With SevenNet-0 (machine-learned potential), we obtain for CaPdCl5 in C2/c a lowest zone-center optical phonon frequency (negative if imaginary) of -142.0 cm⁻¹.

Calculations on PbGe2S2Se in Cmc21 with PET-MAD-S 1.6 (machine-learned potential) yield a lowest zone-center optical phonon frequency (negative if imaginary) of 32.89 cm⁻¹.

Calculations on BeGaAlTe4 in I-4 (+0.8% isotropic strain within the (001) plane) with r2SCAN meta-GGA yield a lowest zone-center optical phonon frequency (negative if imaginary) of 73.18 cm⁻¹.

Calculations on Cd3HgZn2S6 in P3m1 with r2SCAN meta-GGA yield a lowest zone-center optical phonon frequency (negative if imaginary) of 22.50 cm⁻¹, a direction-averaged lattice contribution to the thermal conductivity at 300 K of 2.646 W/mK, a lattice thermal conductivity κ⊥ (normal to c) at 300 K of 3.293 W/mK and an isotopically pure lattice thermal conductivity κ_pure at 300 K, averaged over x, y and z of 2.710 W/mK.

Calculations on Ga2AlBP4 in P3m1 with PET-MAD-S 1.6 (machine-learned potential) yield a lowest zone-center optical phonon frequency (negative if imaginary) of 77.46 cm⁻¹.

With DFT-LDA, we obtain for hexagonal diamond silicon in P63/mmc (uniaxially strained by -0.5% along [0001]) a lowest zone-center optical phonon frequency (negative if imaginary) of 92.59 cm⁻¹.

With GGA-PBEsol, we obtain for LiZnN in F-43m (+1% uniaxial strain along [111], other dimensions held) a lowest zone-center optical phonon frequency (negative if imaginary) of 325.2 cm⁻¹.

With r2SCAN meta-GGA, we obtain for Sc4TiVNi6 in C2/m a lowest zone-center optical phonon frequency (negative if imaginary) of 38.32 cm⁻¹.